Simulation summary

Within DFT (LDA), a neutral V vacancy in Au3VSe4 [P-43m] (32-atom cell, from the pure elements) (remark: doubtful: it includes the strain energy of another functional's geometry) is found to have a defect formation enthalpy ΔHf of 2.31 eV.

Within hybrid DFT (HSE06), the (001) face of InAlSe2 [C2/c] (film thickness 17.2 Å) is found to have a theoretical smallest valence-to-conduction band gap at the same k-point of 1.585 eV.

Within DFT (LDA), Zr3MoVRuSi3 [Pm] is found to have a N(E) within ~0.4 eV of EF of 0.909 states/eV per atom and a largest on-site spin moment of 0.000 μB.

Within vdW-DF2, TiTaFeCo [F-43m] is found to have a magnetic moment of 0.45 μ_B/atom.

Sn substituting for Ga in Cr6GaGe [Pm-3] (1 in 4) was studied in PET-MAD-S 1.6 (machine-learned potential), where its substitution energy equals 1.70 eV.

Within r2SCAN-L, Hf at the Zr position in Zr3Mo3N4 [R32] (substitution level 1/12) is found to have a N(E) within ~0.4 eV of EF of 0.506 states/eV per atom.

Within DFT-PBEsol, the (101) face of Y5CuGa4 [P4/mmm] (film thickness 13.7 Å) is found to have a N(E) within ~0.2 eV of EF of 0.670 states/eV per atom.

A neutral Cl vacancy (site 1 of 3) in HMnCl3 [P-1] (30-atom cell) was studied in DFT (LDA) (remark: not the ground state), where its theoretical widest band gap in the vicinity of the Fermi level equals 1.111 eV and its theoretical ε(lowest unoccupied) − ε(highest occupied) equals 1.111 eV.

Sc at the Fe position in cubic perovskite SrFeO3 (substitution level 1/7) was studied in PBEsol+DMFT, where its maximum long-time d-shell magnetic moment in the paramagnetic phase equals 3.588 μB and its maximum short-time (τ = 0) d-shell moment equals 3.764 μB.

CsZnCd3PAs2 [Fmmm] was studied in N12, where its ΔEf equals -0.18 eV atom⁻¹.

Within hybrid DFT (HSE06), MnPt3O8 [R-3m] (remark: not the ground state) is found to have a largest on-site spin moment of 2.931 μB.

The (11-20) face of PdTe [R3m] (film thickness 22.1 Å) was studied in DFT (r2SCAN), where its workfunction equals 4.91 eV.

Within hybrid DFT (HSE06), Pt at the Hf position in cubic Hf3N4 (substitution level 1/12) (remark: doubtful: it includes the strain energy of another functional's geometry) is found to have a substitution energy of 7.91 eV.

A (100)-oriented film of CrRh3 (thickness ≈ 8 Å, Ga substituted for the outermost Cr) was studied in DFT-PBEsol, where its workfunction equals 4.87 eV.

Fe2AlB2 [P4/mbm] was studied in DFT (r2SCAN), where its lattice parameter along the a axis equals 5.547 angstrom and its unit-cell edge length c equals 2.859 angstrom.

VWAs8 [C2] was studied in SevenNet-0 (machine-learned potential), where its highest Γ-point phonon frequency of the simulation cell equals 247.5 1/cm and its energy relative to the composition-weighted average of WAs4 and VAs4 in their C2/c forms equals 15.96 meV atom⁻¹.

The (100) face of HfCoPt2 [I4/mmm] (film thickness 5.8 Å) was studied in DFT (r2SCAN) (remark: doubtful: it includes the strain energy of another functional's geometry), where its E_surf equals 2.48 J/m².

Within r2SCAN+D3(BJ), the (11-20) face of ZrTa2NbN4 [P-6m2] (film thickness 6.0 Å) is found to have a N(E) within ~0.2 eV of EF of 0.513 states/eV per atom.

Within DFT (r2SCAN), a neutral Cl interstitial in NaMoCl6 [R-3] (32-atom cell, from the pure elements) is found to have a defect formation enthalpy ΔHf of 0.77 eV.

The (110) face of Sc3RhGa2 [P4/mmm] (film thickness 4.6 Å) was studied in r2SCAN+D3(BJ)-ATM, where its N(E) within ~0.2 eV of EF equals 1.071 states/eV per atom.

Within DFT-PBEsol, vanadium at the W position in Pb2CoWO6 [C2/m] (substitution level 1/4) (remark: not the ground state) is found to have a N(E) within ~0.4 eV of EF of 0.357 states/eV per atom, a spin polarization near the Fermi level of -84.13 %, a total magnetic moment per cell of 13 μB and a largest on-site spin moment of 2.678 μB.

Se at the Zn position in Zn2SiO4 [I-42d] (substitution level 1/12) was studied in hybrid DFT (HSE06), where its substitution energy equals 5.39 eV.

Within DFT (LDA), the (10-10) face of Ti6SnSb2 [P-62m] (film thickness 12.4 Å) is found to have a workfunction of 3.96 eV.

Within DFT-PBEsol, Sn at the Si position (site 2 of 2) in B3Si [Imma] (substitution level 1/8) is found to have a substitution energy of 0.96 eV.